{"compound": "MgCuAlTe3 (magnesium copper aluminum telluride)", "space_group": "Cm, #8", "method": "r²SCAN", "shear modulus (Hill average) [GPa]": 20.35, "Young's modulus (Hill average) [GPa]": 53.49, "Poisson's ratio (Hill average)": 0.314, "longitudinal speed of sound in a polycrystal [km/s]": 4.010, "transverse speed of sound in a polycrystal [km/s]": 2.086}